Computed values

* rutile TiO₂ [P4₂/mnm, No. 136], point defect Mg_Ti, charge -1, spin 1/2, about Cs symmetry, nucleus: Ti with 6 O at 1.85 to 2.10 Å, 2.1 Å from the atom with the most spin: HSE06 (remark: this charge is never the stable one) ⁴⁷Ti Fermi contact term a_iso 3.15 MHz, ⁴⁷Ti anisotropic hyperfine coupling b (A∥ = a + 2b) -0.19 MHz, e²qQ/h of ⁴⁷Ti -13.3 MHz, quadrupole asymmetry parameter 0.26, integrated spin magnetization in the atom's Voronoi volume -0.022 electrons, l = 0 projected spin population in the atom's PAW sphere -0.001 electrons
* tetragonal SrTiO3 [I4/mcm], vacancy of Ti, charge -3, spin 1/2, about C1 symmetry, nucleus: Ti with 6 O at 1.85 to 2.07 Å, 3.94 Å from the atom with the most spin: DD-PBE0 on HSE06 geometries (remark: this charge is never the stable one; some of the distortion may be the host's own) ⁴⁷Ti Fermi contact term a_iso 1.00 MHz, ⁴⁷Ti anisotropic hyperfine coupling b (A∥ = a + 2b) -0.32 MHz, e²qQ/h of ⁴⁷Ti -8.00 MHz, integrated spin magnetization in the atom's Voronoi volume -0.006 electrons
* monoclinic HfO₂, Ti_Hf-V_O, charge -2, spin 1, on the O site with 4 Hf at a mean 2.20 Å, about C1 symmetry, nucleus: Ti with 6 O at 2.13 to 2.29 Å, part of the defect and with the most spin: DD-PBE0 on HSE06 geometries (remark: transition-metal guests' couplings missed their lab check; much of the isotropic part may be the PAW potential's error; the orbital term is left out, and may be large) ⁴⁷Ti Fermi contact term a_iso 30.4 MHz
* 4H-SiC [P63mc], Ti on Si's site next to a vacancy of Si, 4H polytype, charge -3, spin 1/2, on the hexagonal site of Si and the quasi-cubic site of Si, about C1 symmetry, nucleus: Ti with 4 C at 1.85 to 2.19 Å, part of the defect, 4.32 Å from the atom with the most spin: HSE06 (remark: transition-metal guests' couplings missed their lab check) ⁴⁷Ti Fermi contact term a_iso 0.11 MHz, ⁴⁷Ti anisotropic hyperfine coupling b (A∥ = a + 2b) -0.19 MHz
* bixbyite In₂O₃ [Ia3̄, No. 206], Ti_In-Oᵢ, charge 0, spin 1/2, on the In site with 6 O at a mean 2.19 Å, about C1 symmetry, nucleus: Ti with 7 O at 1.85 to 2.23 Å, part of the defect, 1.85 Å from the atom with the most spin: HSE06 (remark: transition-metal guests' couplings missed their lab check; this charge is never the stable one; much of the isotropic part may be the PAW potential's error; the orbital term is left out, and may be large) ⁴⁷Ti Fermi contact term a_iso 4.00 MHz
* Si₂N₂O [Cmc2₁, No. 36], point defect Ti_Si, charge -1, spin 1/2, about C1 symmetry, nucleus: Ti with 1 O at 1.84 Å and 3 N at 1.95 to 1.97 Å, part of the defect and with the most spin: DD-PBE0 on HSE06 geometries (remark: transition-metal guests' couplings missed their lab check; much of the isotropic part may be the PAW potential's error; the orbital term is left out, and may be large) ⁴⁷Ti Fermi contact term a_iso 36.3 MHz
* HfZrO₄ [Pc, No. 7], point defect Ti_Hf, polar orthorhombic phase, Hf and Zr in alternate (001) planes, charge -1, spin 1/2, about C1 symmetry, nucleus: Ti with 7 O at 2.03 to 2.42 Å, part of the defect and with the most spin: DD-PBE0 on HSE06 geometries (remark: transition-metal guests' couplings missed their lab check; much of the isotropic part may be the PAW potential's error; the orbital term is left out, and may be large) ⁴⁷Ti Fermi contact term a_iso 42.8 MHz
* beta-Si₃N₄, Ti_Si-V_N, charge 0, spin 1/2, on the N site with 3 Si at a mean 1.73 Å, about Cs symmetry, nucleus: Ti with 4 N at 1.91 to 2.75 Å, part of the defect and with the most spin: HSE06 (remark: transition-metal guests' couplings missed their lab check; much of the isotropic part may be the PAW potential's error; the orbital term is left out, and may be large) ⁴⁷Ti Fermi contact term a_iso 19.4 MHz
* Si-I, point defect Ti_Si, charge -1, spin 1/2, about D2d symmetry, nucleus: Ti with 4 Si at 2.50 Å, part of the defect and with the most spin: r2SCAN on HSE06 geometries (remark: transition-metal guests' couplings missed their lab check; sensitive to the k-mesh; much of the isotropic part may be the PAW potential's error; the orbital term is left out, and may be large; in a test radical the isotropic part was over 25% off the all-electron value) ⁴⁷Ti Fermi contact term a_iso -8.31 MHz